- orthorhombic AlAsInP (Pmm2), Hg on the Al site, 1 in 8: DFT (LDA) theoretical widest gap near the Fermi level 0.700 eV, theoretical gap between filled and empty levels 0.000 eV